Simulation summary

[rigid-ion Morse (force field)] GeSi₂O₆ in C2, No. 5, +2.4% biaxial strain in the (010) plane: strain energy = 4.153 meV per atom, average in-plane stress (tensile positive) = 1.964 GPa